Within DFT (r2SCAN), wurtzite-derived Zn2PN3 (under uniaxial strain of -1.2% in the [100] direction) is found to have a harmonic average of the effective mass of holes over crystal directions of 0.846 m_0, a ΔE vs. the undeformed cell of 1.345 meV atom⁻¹ and a uniaxial stress σ (positive in tension) of -3.388 GPa.
Mg4Sn3GeAs8 (space group P1, triclinic) (under uniaxial strain of -1% in the [001] direction) was studied in DFT (r2SCAN), where its harmonic average of the effective mass of holes over crystal directions equals 0.258 m_0, its ΔE vs. the undeformed cell equals 0.594 meV atom⁻¹ and its uniaxial stress σ (positive in tension) equals -0.681 GPa.
Within DFT (r2SCAN), Ge6SnSi3C6 (space group Pm, monoclinic) (+1% (001) biaxial strain) is found to have a harmonic average of the effective mass of holes over crystal directions of 0.408 m_0, a ΔE vs. the undeformed cell of 3.069 meV atom⁻¹ and an average in-plane normal stress (+ tensile, − compressive) of 3.538 GPa.
Within r2SCAN+D4, C5H5ClIN (space group P21/m, monoclinic) is found to have a harmonic average of the effective mass of holes over crystal directions of 3.409 m_0.